1. Al₈CoRh₇ (space group I4/mmm, tetragonal), close pair: r2SCAN average DOS within approximately ±0.4 eV of the Fermi level 0.322 states/eV per atom, defect pairing energy (negative when pairing is favourable) -0.043 eV
2. Ni₂Ti (space group P6₃/mmc, hexagonal), nickel-site cobalt (site 1 of 2), 1 in 24: SOGGA average DOS within approximately ±0.4 eV of the Fermi level 1.345 states/eV per atom
3. CCo₂NiSc (space group P4/mmm, tetragonal): SOGGA average DOS within approximately ±0.4 eV of the Fermi level 0.683 states/eV per atom
4. RhTe₂Y₆ (space group P31m, trigonal), neutral interstitial rhodium, 27-atom cell: r2SCAN average DOS within approximately ±0.4 eV of the Fermi level 0.866 states/eV per atom
5. Ge₉Sn₅ (space group Imm2, orthorhombic), tin-site antimony (site 3 of 5), 1 in 10: PBEsol average DOS within approximately ±0.4 eV of the Fermi level 0.193 states/eV per atom
6. Al₉Mg₅ (space group R-3m, rhombohedral): PBEsol average DOS within approximately ±0.4 eV of the Fermi level 0.417 states/eV per atom
7. Au₃BaSi (space group C2/m, monoclinic), neutral silicon antisite on the gold site (8-fold site), 30-atom cell: BEEF-vdW average DOS within approximately ±0.4 eV of the Fermi level 0.380 states/eV per atom
8. Co₈Nb₂TaW (space group P3m1, trigonal), niobium-site hafnium (next to 12 Co, 1 Nb and 3 W), 1 in 6: HISS average DOS within approximately ±0.4 eV of the Fermi level 0.693 states/eV per atom
9. LaHfCo10 (space group Pmmm), neutral La interstitial, 24-atom cell: PBEsol average DOS within approximately ±0.4 eV of the Fermi level 1.354 states/eV per atom, spin polarization P close to the Fermi level -53.65 %, total spin moment per cell 22.75 μ_B, largest single-site spin moment (m_max) 1.522 μ_B
10. Cu₃IrRh₃ (space group P6₃/m, hexagonal), neutral rhodium vacancy, 28-atom cell: r2SCAN average DOS within approximately ±0.4 eV of the Fermi level 0.995 states/eV per atom
11. Al₅Ga (space group P-3m1, trigonal), gallium-site germanium, 1 in 4: MS2 average DOS within approximately ±0.4 eV of the Fermi level 0.405 states/eV per atom
12. C₂NSe₃Zr₆ (space group C2/m, monoclinic): r2SCAN average DOS within approximately ±0.4 eV of the Fermi level 0.381 states/eV per atom
13. Al₅Ni₄Ru (space group P4/m, tetragonal), neutral aluminum vacancy (14-fold site), 30-atom cell: AM05 average DOS within approximately ±0.4 eV of the Fermi level 0.480 states/eV per atom
14. RuRhCo (space group I4mm), neutral Rh vacancy, 27-atom cell: PBEsol average DOS within approximately ±0.4 eV of the Fermi level 1.391 states/eV per atom, spin polarization P close to the Fermi level -2.33 %, largest single-site spin moment (m_max) 0.887 μ_B
15. Ca2PtAu (space group Fm-3m), neutral N interstitial, 32-atom cell: r2SCAN average DOS within approximately ±0.4 eV of the Fermi level 0.399 states/eV per atom
16. Ga₆LaRh (space group P4/mmm, tetragonal), neutral argon interstitial defect, 32-atom cell: PBEsol average DOS within approximately ±0.4 eV of the Fermi level 0.326 states/eV per atom